Simulation summary

Calculations on tellurium at the antimony position (Te_Sb) (site 3 of 4) in In6PAsSb4 in P1, No. 1 (1 in 8) with N12 (remark: doubtful) yield a substitution energy of -0.07 eV.

With SevenNet-0 (machine-learned potential), we obtain for germanium at the indium position (Ge_In) (site 2 of 4) in In3GaAs4 in Amm2, No. 38 (1 in 12) a substitution energy of 0.51 eV.

With r2SCAN+SOC, we obtain for silicon at the gallium position (Si_Ga) (14-fold site) in ScCoGa3 in Pm-3m, No. 221 (1 in 18) a substitution energy of 0.15 eV.

Calculations on Co substituting for Pt (12-fold site) in CaPt7Bi2P2 in I4/mmm (1 in 14) with PET-OMat-S (machine-learned potential) yield a substitution energy of 1.78 eV.

With r²SCAN, we obtain for lead at the copper position (Pb_Cu) in K2CuNiF6 in I4/mmm, No. 139 (1 in 4) (remark: doubtful) a substitution energy of -0.83 eV.

With GGA-PBEsol, we obtain for aluminum at the zinc position (Al_Zn) (6-fold site) in Y2AuZn5 in P21/m, No. 11 (1 in 20) a substitution energy of -0.10 eV.

Calculations on iron at the rhodium position (Fe_Rh) in Y2IrRh in P4/mmm, No. 123 (1 in 8) with HSE (remark: doubtful) yield a substitution energy of 2.02 eV.

Calculations on gallium at the beryllium position (Ga_Be) in NaLiBe2P2 in P-3m1, No. 164 (1 in 8) with MACE-MPA-0 (machine-learned potential) yield a substitution energy of 0.64 eV.